DFT results

crystal	space group	expt.	functional	result
Ta2SnO6	C2	-	DFT-r2SCAN	crystallographic density D_x 7.24 g cm⁻³; cohesive energy per atom 6.67 eV/atom
TiKAs2	P63/mmc	-	DFT-r2SCAN	crystallographic density D_x 4.08 g cm⁻³; E_hull (compound itself excluded from the hull) 152 meV atom⁻¹; cohesive energy per atom 3.49 eV/atom; total density of states (TDOS) at E_F 0.43 per eV per atom
Ra3Mo2O9	R-3m	-	r2SCAN+U	crystallographic density D_x 8.02 g cm⁻³; E_hull (compound itself excluded from the hull) 37 meV atom⁻¹
Al2Be12Mg3N12	P-31m	-	DFT-r2SCAN	crystallographic density D_x 3.11 g cm⁻³; E_hull (compound itself excluded from the hull) 76 meV atom⁻¹; cohesive energy per atom 5.17 eV/atom
TaWB2	Pmmn	-	DFT-r2SCAN	crystallographic density D_x 14.89 g cm⁻³; E_hull (compound itself excluded from the hull) 18 meV atom⁻¹; cohesive energy per atom 7.70 eV/atom; total density of states (TDOS) at E_F 0.30 per eV per atom
Mo6MgSrS8	P1	-	r2SCAN+rVV10	crystallographic density D_x 5.19 g cm⁻³; E_hull (compound itself excluded from the hull) 22 meV atom⁻¹; cohesive energy per atom 5.11 eV/atom
petedunnite (ZnCaSi2O6)	C2/c	-	DFT-r2SCAN	crystallographic density D_x 3.85 g cm⁻³; E_hull (compound itself excluded from the hull) 10 meV atom⁻¹; cohesive energy per atom 5.87 eV/atom
Co10As3	P63/mmc	-	DFT-r2SCAN	crystallographic density D_x 7.61 g cm⁻³; E_hull (compound itself excluded from the hull) 122 meV atom⁻¹; cohesive energy per atom 4.27 eV/atom; total density of states (TDOS) at E_F 0.71 per eV per atom
PtHfAs	F-43m	-	DFT-r2SCAN	crystallographic density D_x 12.44 g cm⁻³; E_hull (compound itself excluded from the hull) 323 meV atom⁻¹; cohesive energy per atom 5.74 eV/atom; total density of states (TDOS) at E_F 1.10 per eV per atom
Sn3Mg	P3m1	-	DFT-r2SCAN	crystallographic density D_x 4.85 g cm⁻³; E_hull (compound itself excluded from the hull) 93 meV atom⁻¹; total density of states (TDOS) at E_F 0.24 per eV per atom
TiO2	Pbcn	TiO2 (rutile, P42/mnm): cohesive energy = 6.5805 eV per atom (0 K); TiO2 (tetragonal): density = 4.25 g/cm³ (theoretical (fully dense))	DFT-r2SCAN	crystallographic density D_x 4.27 g cm⁻³; E_hull (compound itself excluded from the hull) 16 meV atom⁻¹; cohesive energy per atom 6.77 eV/atom
SnMnCa2O6	P21/c	-	r2SCAN+U	crystallographic density D_x 5.12 g cm⁻³; E_hull (compound itself excluded from the hull) 24 meV atom⁻¹